DFT-PBEsol predicts that tetragonal CsFe2SiAs in I4mm, #107 (remark: without LO-TO splitting) has a top zone-centre optical mode of 359 cm⁻¹.
DFT-PBE predicts that orthorhombic Co2Ni2Cu3Pd in Pmm2, #25 has a net spin moment of 0.6 μ_B/atom.
PBE+D3(BJ) predicts that the cuprite-type silver oxide(111) surface (film thickness 5.6 Å) has a conduction band minimum below the vacuum level of 4.6 eV.
DFT (LDA) predicts that a neutral Te vacancy in a sheet of MoSeTe (36-atom cell) has a computed widest gap in the density of states around E_F of 0.966 eV and a computed electronic gap between occupied and empty levels of 0.966 eV.